Computed values

MgNi5Sn (P4/mmm)
functional: rVV10
remark: without LO-TO splitting
highest phonon wavenumber at q = 0 (without LO–TO splitting): 346 1/cm

ScTiP2 (R-3m)
functional: PBEsol
remark: without LO-TO splitting
highest phonon wavenumber at q = 0 (without LO–TO splitting): 379 1/cm

Ca2AgCuAs2 (P-6m2)
functional: MACE-MPA-0 (machine-learned potential)
remark: without LO-TO splitting
highest phonon wavenumber at q = 0 (without LO–TO splitting): 214 1/cm

ScInTe2 (R-3m)
functional: MACE-MPA-0 (machine-learned potential)
remark: without LO-TO splitting
highest phonon wavenumber at q = 0 (without LO–TO splitting): 217 1/cm

PuSi (Pm-3m)
functional: HISS
remark: doubtful; without LO-TO splitting
highest phonon wavenumber at q = 0 (without LO–TO splitting): 210 1/cm

K2O (P42/mnm)
functional: MACE-MPA-0 (machine-learned potential)
remark: without LO-TO splitting
highest phonon wavenumber at q = 0 (without LO–TO splitting): 259 1/cm

Zn2Sn2SiO8 (C2/m)
functional: MACE-MPA-0 (machine-learned potential)
remark: without LO-TO splitting
highest phonon wavenumber at q = 0 (without LO–TO splitting): 763 1/cm

La3Au2Sn4 (C2/m)
functional: SevenNet-0 (machine-learned potential)
remark: without LO-TO splitting
highest phonon wavenumber at q = 0 (without LO–TO splitting): 160 1/cm

IrPt2AgO6 (R3)
functional: SevenNet-0 (machine-learned potential)
remark: without LO-TO splitting
highest phonon wavenumber at q = 0 (without LO–TO splitting): 512 1/cm

BaGe7P10 (P1)
functional: PET-MAD-S 1.6+D3(BJ) (machine-learned potential)
remark: without LO-TO splitting
highest phonon wavenumber at q = 0 (without LO–TO splitting): 394 1/cm

ScInBr6 (Fm-3m)
functional: PET-MAD-S 1.6+D3(BJ) (machine-learned potential)
remark: without LO-TO splitting
highest phonon wavenumber at q = 0 (without LO–TO splitting): 224 1/cm

Cs2TiF2Br4 (C2/m)
functional: SevenNet-0+D3(BJ) (machine-learned potential)
remark: without LO-TO splitting
highest phonon wavenumber at q = 0 (without LO–TO splitting): 609 1/cm

Hf3NiP (Cmcm)
functional: PET-OMAD-S (machine-learned potential)
remark: without LO-TO splitting
highest phonon wavenumber at q = 0 (without LO–TO splitting): 422 1/cm

C4H12P10S8 (P-1), external pressure of 2 GPa
functional: rVV10
remark: without LO-TO splitting
highest phonon wavenumber at q = 0 (without LO–TO splitting): 2618 1/cm

TaNbO4 (Pmn21)
functional: MACE-MPA-0 (machine-learned potential)
remark: without LO-TO splitting
highest phonon wavenumber at q = 0 (without LO–TO splitting): 624 1/cm

Al8N4P2SbAs (Cm)
functional: PET-OMat-S (machine-learned potential)
remark: without LO-TO splitting
highest phonon wavenumber at q = 0 (without LO–TO splitting): 711 1/cm

MoFe3Te4 (P-43m)
functional: MACE-MPA-0 (machine-learned potential)
remark: without LO-TO splitting
highest phonon wavenumber at q = 0 (without LO–TO splitting): 183 1/cm

Pb5S2SeTe2 (C2/m)
functional: PET-OMat-S (machine-learned potential)
remark: without LO-TO splitting
highest phonon wavenumber at q = 0 (without LO–TO splitting): 170 1/cm

ScRuZn5 (P4/mmm)
functional: HSE06
remark: without LO-TO splitting
highest phonon wavenumber at q = 0 (without LO–TO splitting): 260 1/cm

Zn2Hg3Te5 (I-4m2)
functional: PBEsol
remark: without LO-TO splitting
highest phonon wavenumber at q = 0 (without LO–TO splitting): 179 1/cm

Si6H12N3OP (R3m)
functional: MACE-MPA-0+D3(BJ) (machine-learned potential)
remark: doubtful: it relaxed to a cell whose proportions differ from the given one's by over 8%; without LO-TO splitting
highest phonon wavenumber at q = 0 (without LO–TO splitting): 2136 1/cm

MgMnIrPt (F-43m)
functional: HSEsol
remark: not the ground state; without LO-TO splitting
highest phonon wavenumber at q = 0 (without LO–TO splitting): 326 1/cm

CsMnVCl6 (P312)
functional: MACE-MPA-0 (machine-learned potential)
remark: without LO-TO splitting
highest phonon wavenumber at q = 0 (without LO–TO splitting): 299 1/cm

ScMn2P2 (I4/mmm)
functional: SevenNet-l3i5 (machine-learned potential)
remark: doubtful: it relaxed to a cell whose proportions differ from the given one's by over 8%; without LO-TO splitting
highest phonon wavenumber at q = 0 (without LO–TO splitting): 454 1/cm